Task: estimate the DFT (r2SCAN) result for MgHfSe3 (R-3).
Answer: theoretical VBM–CBM gap 1.64 eV

Task: estimate the DFT (r2SCAN) result for double perovskite calcium magnesium tungstate.
Answer: theoretical VBM–CBM gap 3.82 eV

Q: What does hybrid DFT (HSE06) give for CuLu2KSe4 (Cmcm)?
A: The theoretical VBM–CBM gap is 1.77 eV.

Task: estimate the hybrid DFT (HSE06) result for MgAgAsS3 (P213).
Answer: theoretical VBM–CBM gap 2.99 eV

Task: estimate the HSEsol result for GaBi8Ag7Cs16Cl48 (Fm-3m).
Answer: theoretical VBM–CBM gap 2.21 eV

Q: What does DD-r2SCANH with spin-orbit coupling give for VTaO5 (Pnma)?
A: The theoretical VBM–CBM gap is 4.38 eV.

Task: estimate the hybrid DFT (HSE06) result for SnIn8Cd2Se3S13 (R3m).
Answer: theoretical VBM–CBM gap 1.08 eV

Q: What does r2SCAN+rVV10 give for NbAsO4 (P21/c)?
A: The theoretical VBM–CBM gap is 2.60 eV.

Task: estimate the DFT (r2SCAN) result for Mo3Ge6H (C2) (NSP calculation).
Answer: theoretical VBM–CBM gap 0.00 eV

Task: estimate the DFT (r2SCAN) result for YCa2NaO4 (I41/amd).
Answer: theoretical VBM–CBM gap 4.41 eV

Q: What does hybrid DFT (HSE06) give for AlRuFeTa (P4/nmm)?
A: The theoretical VBM–CBM gap is 1.02 eV.

Task: estimate the r2SCAN+U+rVV10 result for CoAg2O2 (R-3m).
Answer: theoretical VBM–CBM gap 0.00 eV

Task: estimate the GW (G₀W₀@r2SCAN) result for MgB12H12 (magnesium dodecahydro-closo-dodecaborate) (R-3) (start: r²SCAN).
Answer: theoretical VBM–CBM gap 7.56 eV

Q: What does DFT (r2SCAN) give for Zr3Ca4BaRb6O14 (C2)?
A: The theoretical VBM–CBM gap is 3.66 eV.

Task: estimate the DD-RSH-CAM with spin-orbit coupling result for GaZn2Sr2LiN4 (P21/m).
Answer: theoretical VBM–CBM gap 2.60 eV

Task: estimate the r2SCAN+rVV10 result for CuRbTe (P4/nmm).
Answer: theoretical VBM–CBM gap 0.76 eV

Task: estimate the r2SCAN+rVV10 result for CaMg4Se4S (I4/m).
Answer: theoretical VBM–CBM gap 2.89 eV

Q: What does DFT (r2SCAN) give for TmTiO3Cl (C2/m) (remark: 4f levels left out)?
A: The theoretical VBM–CBM gap is 3.67 eV.

Q: What does hybrid DFT (HSE06) give for AgLaTe2 (R-3m)?
A: The theoretical VBM–CBM gap is 1.69 eV.

Task: estimate the DD-r2SCANH with spin-orbit coupling result for WO3 (P6mm).
Answer: theoretical VBM–CBM gap 4.12 eV
As measured, WO3 (monoclinic) has a band gap of 2.6 eV (approximate value).

Task: estimate the hybrid DFT (HSE06) result for Na2H4TeO6 (sodium tellurate dihydrate) (C2/m).
Answer: theoretical VBM–CBM gap 5.03 eV

Task: estimate the vdW-DF-cx result for Al2ScSe4 (R-3m).
Answer: theoretical VBM–CBM gap 0.00 eV

Q: What does r2SCAN+rVV10 give for Hf18FeBe17Cs2Te18 (C2)?
A: The theoretical VBM–CBM gap is 0.00 eV.

Q: What does DD-r2SCANH with spin-orbit coupling give for SnAlCuS4 (I-4)?
A: The theoretical VBM–CBM gap is 2.55 eV.

Task: estimate the hybrid DFT (HSE06) result for Be27TeS26 (F-43m).
Answer: theoretical VBM–CBM gap 3.65 eV

Q: What does r2SCANh give for Ge6Si6PS26 (P1)?
A: The theoretical VBM–CBM gap is 1.78 eV.

Q: What does DD-r2SCANH give for Ca4H8N2 (Cm)?
A: The theoretical VBM–CBM gap is 3.41 eV.

Task: estimate the GW (G₀W₀@r2SCAN) result for Ac2TeS2 (P-3m1) (start: r²SCAN).
Answer: theoretical VBM–CBM gap 3.58 eV

Q: What does hybrid DFT (HSE06) give for InSbO4 (indium antimonate) (P4/m)?
A: The theoretical VBM–CBM gap is 3.25 eV.

Task: estimate the HSEsol result for Ta2CaO4 (Pbcm).
Answer: theoretical VBM–CBM gap 2.18 eV

Q: What does DFT (r2SCAN) give for CaBiO(CO3)F (Pca21)?
A: The theoretical VBM–CBM gap is 3.11 eV.

Q: What does hybrid DFT (HSE06) give for N4H16KMgZn6In2F21 (P1)?
A: The theoretical VBM–CBM gap is 4.56 eV.